Calculated properties

- clean Co(0001) surface, Cl atom (bonded to 3 Co of the surface) of reacted HCl (split into Cl (on Co) and H (on Co)), coverage 1.19 × 10¹⁴ cm⁻²: r2SCAN+rVV10 (remark: other products may be lower) minimum Cl–Co bond distance to the substrate 2.32 Å, maximum bond length r_max(Cl–Co_surf) 2.34 Å, height above the topmost non-hydrogen atom of the adsorbate-free surface 1.9 Å